First-principles data

DFT-r2SCAN gives an electron trapped by its own lattice distortion in ZnBe3Te4 (space group P-43m) (remark: no self-trapped carrier was found) a trapping energy of 0.00 eV.

DFT-r2SCAN predicts that an electron trapped by its own lattice distortion in h-YInO3 (remark: no self-trapped carrier was found) has a trapping energy of 0.00 eV.

DFT-r2SCAN predicts that a self-trapped hole polaron in orthorhombic CaBi2Ta2O9 has a trapping energy of 0.53 eV, a level above valence band of 1.34 eV, a distortion energy of 0.81 eV and a hopping barrier of 0.16 eV.

r2SCAN+rVV10 gives a self-trapped hole polaron in Zn(N3)2 (space group P21/c) a trapping energy of 0.77 eV, a level above valence band of 2.19 eV, a distortion energy of 1.42 eV and a hopping barrier of 0.26 eV.

DFT-r2SCAN predicts that a self-trapped hole polaron in Sr4Ta2O9 (space group P63/m) has a trapping energy of 0.87 eV, a level above valence band of 2.46 eV and a distortion energy of 1.59 eV.

r2SCAN+rVV10 gives an electron trapped by its own lattice distortion in CdZn3Se4 (space group Amm2) (remark: no self-trapped carrier was found) a trapping energy of 0.00 eV.

r2SCAN+rVV10 gives a self-trapped hole polaron in ScSbSe3 (space group R3m) (remark: no self-trapped carrier was found) a trapping energy of 0.00 eV.

DFT-r2SCAN gives an electron trapped by its own lattice distortion in Mg2GeO4 (space group Imma) (remark: no self-trapped carrier was found) a trapping energy of 0.00 eV.

DFT-r2SCAN gives a self-trapped hole polaron in RuAsTe (space group P21/c) (remark: no self-trapped carrier was found) a trapping energy of 0.00 eV.

DFT-r2SCAN predicts that a self-trapped hole in CdGa4As4Se (space group R3m) (remark: no self-trapped carrier was found) has a trapping energy of 0.00 eV.

DFT-r2SCAN gives a self-trapped electron in BaZr(BO3)2 (space group R-3) a trapping energy of 0.72 eV, a level below conduction band of 2.09 eV and a distortion energy of 1.37 eV.

DFT-r2SCAN gives an electron trapped by its own lattice distortion in InF3 (space group R-3c) (remark: no self-trapped carrier was found) a trapping energy of 0.00 eV.

DFT-r2SCAN predicts that an electron trapped by its own lattice distortion in wurtzite-stannite Cu2HgSiS4 (remark: no self-trapped carrier was found) has a trapping energy of 0.00 eV.

DFT-r2SCAN gives an electron trapped by its own lattice distortion in rhombohedral β-CuSCN a trapping energy of 0.71 eV, a level below conduction band of 1.95 eV, a distortion energy of 1.24 eV and a hopping barrier of 0.46 eV.

DFT-r2SCAN gives a self-trapped hole polaron in half-Heusler ScNiBi (remark: no self-trapped carrier was found) a trapping energy of 0.00 eV.

DFT-r2SCAN gives a self-trapped hole polaron in Mg2(SeO3)F2 (space group Pnma) a trapping energy of 0.90 eV, a level above valence band of 2.20 eV, a distortion energy of 1.30 eV and a hopping barrier of 0.34 eV.

DFT-r2SCAN gives a self-trapped hole polaron in Ag2GaBS4 (space group I-4) (remark: no self-trapped carrier was found) a trapping energy of 0.00 eV.

r2SCAN+rVV10 gives an electron trapped by its own lattice distortion in Ba3In2P4 (space group C2/c) (remark: no self-trapped carrier was found) a trapping energy of 0.00 eV.

DFT-r2SCAN gives a self-trapped electron in K3(CO3)F (space group R-3c) a trapping energy of 1.15 eV, a level below conduction band of 3.78 eV, a distortion energy of 2.63 eV and a hopping barrier of 1.02 eV.